compound	space group	system	experiment	functional	remark	result
HfZrS3Te	-	sheet	-	HSE06 hybrid DFT	doubtful	E_vac − E_VBM 5.39 eV
Mn3Pt	P63/mmc	-	-	r2SCAN meta-GGA	-	total density of states (TDOS) at EF 0.450 states/eV per atom
TiNbSi4	Amm2	(010) surface, 5.3 Å film	-	MACE-MPA-0 (machine-learned potential)	-	specific surface energy 2.07 J/m^2
PdNiSi2	Pmn21	(100) surface plane, 10.2 Å film	-	DFT (PBE)	-	vacuum work function 4.70 eV
ordered Cs0.5K0.5Sn2Cl5	I422	-	-	r2SCAN meta-GGA	-	volume per atom 30.1 Å³ per atom
TiBrCl	P4/nmm	(100) surface plane, 4.6 Å film	-	DFT-LDA	-	vacuum work function 3.60 eV
SrCa2F6	P-3m1	(10-10) surface plane, 13.6 Å film	-	r2SCAN meta-GGA	-	calculated VBM–CBM gap 6.45 eV
Pt5Au3	I4/mmm	neutral platinum monovacancy (V_{Pt}) (next to 4 Au and 8 Pt), 32-atom cell	-	DFT (PBE)	-	mean outward relaxation of the nearest neighbours around the defect -0.047 Å; greatest distance moved by any host atom 0.129 Å
theta-Al2O3	-	-	-	DFT (PBE)	-	smallest interatomic separation 1.771 Å
Hf3ZrO8	I-42m	neutral Zr interstitial, 24-atom cell, from the pure elements	-	BLYP	-	E_form 3.70 eV
wurtzite ZnSe	-	(11-20) surface plane, 4.0 Å film	ZnSe (F-43m): surface energy 0.6 J/m² ((110) face, fracture energy, fracture experiments)	DFT (PBEsol)	-	specific surface energy 0.32 J/m^2
HgZn5Te6	Cm	(010) surface, 13.0 Å film	-	r2SCAN meta-GGA	-	E_vac − E_VBM 5.33 eV